First-principles data

With PET-MAD-S 1.6 (machine-learned potential), we obtain for Au$_2$CuSnTe$_4$ [I$\bar{4}$2m] a VRH shear modulus G of 13.52 GPa, a VRH-averaged elastic modulus E of 37.42 GPa, an elastic modulus C$_{11}$ of 62.13 GPa, an elastic modulus C$_{12}$ of 47.14 GPa, an elastic modulus C$_{13}$ of 50.45 GPa and an elastic modulus C$_{33}$ of 65.60 GPa.
Calculations on RbBe$_4$P$_3$ [R$\bar{3}$m] with MACE-MPA-0 (machine-learned potential) yield a VRH shear modulus G of 45.48 GPa, a VRH-averaged elastic modulus E of 112.0 GPa, an elastic modulus C$_{11}$ of 144.8 GPa, an elastic modulus C$_{12}$ of 38.43 GPa, an elastic modulus C$_{13}$ of 23.38 GPa and an elastic modulus C$_{33}$ of 164.0 GPa.
Calculations on BaLuTe$_2$H [P4/mmm] (on the lattice of BaLuTe2F) with r2SCAN meta-GGA yield a VRH shear modulus G of 25.39 GPa, a VRH-averaged elastic modulus E of 62.81 GPa, an elastic modulus C$_{11}$ of 102.0 GPa, an elastic modulus C$_{12}$ of 24.68 GPa and an elastic modulus C$_{13}$ of 9.49 GPa.
With PET-OMat-S (machine-learned potential), we obtain for HfTiCoIn [P4mm] a VRH shear modulus G of 24.11 GPa, a VRH-averaged elastic modulus E of 67.58 GPa, an elastic modulus C$_{11}$ of 160.9 GPa, an elastic modulus C$_{12}$ of 79.47 GPa, an elastic modulus C$_{13}$ of 106.2 GPa and an elastic modulus C$_{33}$ of 125.7 GPa.
Calculations on Ge$_2$SnS$_3$ [P$\bar{3}$m1] with PET-MAD-S 1.6 (machine-learned potential) yield a VRH shear modulus G of 34.17 GPa, a VRH-averaged elastic modulus E of 85.41 GPa, an elastic modulus C$_{11}$ of 99.13 GPa, an elastic modulus C$_{12}$ of 27.11 GPa, an elastic modulus C$_{13}$ of 43.56 GPa and an elastic modulus C$_{33}$ of 85.27 GPa.
Calculations on Pt8Li [I4/mmm] with MACE-MPA-0 (machine-learned potential) yield a VRH shear modulus G of 69.99 GPa, a VRH-averaged elastic modulus E of 189.8 GPa, an elastic modulus C$_{11}$ of 327.4 GPa, an elastic modulus C$_{12}$ of 150.0 GPa, an elastic modulus C$_{13}$ of 186.2 GPa and an elastic modulus C$_{33}$ of 272.9 GPa.
With PET-OMat-S (machine-learned potential), we obtain for FeIr8 [I4/mmm] a VRH shear modulus G of 205.8 GPa, a VRH-averaged elastic modulus E of 487.6 GPa, an elastic modulus C$_{11}$ of 565.3 GPa, an elastic modulus C$_{12}$ of 63.93 GPa, an elastic modulus C$_{13}$ of 150.5 GPa and an elastic modulus C$_{33}$ of 458.8 GPa.
With SevenNet-0 (machine-learned potential), we obtain for Hf$_3$Si$_4$C$_7$ [R3m] a VRH shear modulus G of 60.78 GPa, a VRH-averaged elastic modulus E of 164.9 GPa, an elastic modulus C$_{11}$ of 313.2 GPa, an elastic modulus C$_{12}$ of 143.2 GPa, an elastic modulus C$_{13}$ of 118.8 GPa and an elastic modulus C$_{33}$ of 337.4 GPa.
With rVV10, we obtain for Bi$_2$CF$_2$ [P$\bar{3}$m1] a VRH shear modulus G of 29.10 GPa, a VRH-averaged elastic modulus E of 77.97 GPa, an elastic modulus C$_{11}$ of 126.5 GPa, an elastic modulus C$_{12}$ of 82.47 GPa, an elastic modulus C$_{13}$ of 58.41 GPa and an elastic modulus C$_{33}$ of 95.54 GPa.
Calculations on C$_6$H$_{11}$NS$_5$ [P1] with rVV10 yield a VRH shear modulus G of 5.54 GPa, a VRH-averaged elastic modulus E of 14.56 GPa and a Voigt-Reuss-Hill Poisson ratio ν$_{VRH}$ of 0.315.
Calculations on Ca$_3$PbSe$_4$ [Imma] with PET-OMat-S (machine-learned potential) yield a VRH shear modulus G of 29.59 GPa, a VRH-averaged elastic modulus E of 73.62 GPa, a highest Gamma-point phonon wavenumber of the calculated cell of 193.6 cm-1, an energy per atom referenced to the P4/mmm atomic arrangement of -1.079 meV/atom, a Voigt-Reuss-Hill Poisson ratio ν$_{VRH}$ of 0.244 and a v$_L$ (polycrystal) of 4.244 km s⁻¹.
With PET-OMat-S (machine-learned potential), we obtain for LaLuCu$_2$Ni$_2$ [P$\bar{3}$m1] a VRH shear modulus G of 16.92 GPa, a VRH-averaged elastic modulus E of 47.50 GPa, an elastic modulus C$_{11}$ of 119.0 GPa, an elastic modulus C$_{12}$ of 91.32 GPa, an elastic modulus C$_{13}$ of 67.74 GPa and an elastic modulus C$_{33}$ of 81.30 GPa.